Cs3In2Cl9 [R-3c], neutral Cs vacancy, Cs-rich by r²SCAN+rVV10 -> formation energy 6.55 eV
Sr2Bi2O2Se3 [C2/m], neutral Bi vacancy, Bi-rich by DFT-r2SCAN -> unrelaxed formation energy 4.70 eV
Na3SbO3 [I-43m], (110) surface, ending in 2 Na over 2 O, from the bulk band edges by DFT-r2SCAN -> ionization energy 4.04 eV
BiCu2LaO2S2 [P4mm], Zr atom occupying a La lattice site (Zr_La) by r²SCAN with HSE06 band edges -> transition level above valence band (+1/0) 1.42 eV, transition level below conduction band (+1/0) 0.00 eV
Cu3PS2Se2 [Pmn21], Mg atom occupying a Cu lattice site (Mg_Cu), site 2a at 0 0.17 0, in the growth that favours it most by r²SCAN with HSE06 band edges -> formation energy with Fermi level in mid gap 1.18 eV
Br5KPb2(001) surface [I4/mcm], half a plane of K termination above 2 Br by r²SCAN+rVV10 -> calculated gap at face 3.31 eV
Cu2BeGeS4 [I-42m], (001) surface, ending in half a plane of Cu over 2 S by DFT-r2SCAN -> outer atoms move out from slab middle (Cu) -0.90 Å
GaO6Sc3 [R-3], Ga vacancy (V_Ga), site 3b at 0 0 0.5 by r²SCAN with HSE06 band edges -> zero phonon line (electron capture at charge -2) 4.38 eV, relaxation energy (electron capture at charge -2) 1.02 eV, mean phonon energy (electron capture at charge -2) 60 meV, lower bound on the Huang Rhys factor (electron capture at charge -2) 16.9, classical barrier to nonradiative capture (electron capture at charge -2) 2.76 eV, emission peak if radiative (electron capture at charge -2) 3.36 eV